Calculated properties

Crystal  Case  Functional  Remark  Result
addition of one C₂H₄NO₂⁻ ligand to [Pb(C₂H₄NO₂)(H₂O)₃]⁺ in water to form neutral [Pb(C₂H₄NO₂)₂] with loss of 3 H₂O  ligand, in any protonation state: glycinate  r²SCAN-D4/SMD//B3LYP-D4 with 12 explicit outer waters  the same calculation in ωB97M-V/SMD missed its lab check; the method's mean absolute error on like measurements is 2.9 log units  log10 of the stability constant at 25 °C 2.5
amorphous HfO₂ with a surface OH density of 6.7 nm⁻²  C atom (bonded to 3 H and Si; one of 3 alike) of intact adsorbed SiMe3(OMe), coverage 0.84 × 10¹⁴ cm⁻²  r²SCAN ΔSCF on r²SCAN+rVV10 geometries  not checked against measurements; one small patch, and a learned potential made the glass  initial-state part of the C 1s shift (relative to C bonded to 3 H and Si in gaseous SiMe3(OMe)) 0.30 eV
short-circuited Mo(110)/Hf₀.₅Zr₀.₅O₂(001)/Mo(110) capacitor with a polar Pca2_1 film  8 cation planes thick, ordered alloy, bcc Mo strained to fit the film, single domain, polarization counted from cubic fluorite, with Sn in place of all the outermost cations at its top interface, polarized away from the top interface, at the interface that the polarization points toward  r²SCAN+rVV10  not checked against measurements; an interface reacted; the film reconstructed here  surface density of contacts between the film's O and the electrode's Mo 11.4 per nm²; smallest interatomic separation between film-side O and electrode-side Mo 2.10 Å; average length of interfacial contacts between O atoms of the film and Mo atoms of the electrode 2.17 Å; surface density of contacts between the film's Hf and the electrode's Mo 13.9 per nm²; smallest interatomic separation between film-side Hf and electrode-side Mo 2.80 Å; average length of interfacial contacts between Hf atoms of the film and Mo atoms of the electrode 3.32 Å
an extra Ni atom in amorphous SiOCN with 11% H  mean over cells' lowest sites  DD-PBE0 on r²SCAN geometries  not checked against measurements; the glass is a bond-switching model  E(+2/+1) - E_VBM 2.30 eV; E(+1/0) - E_VBM 3.74 eV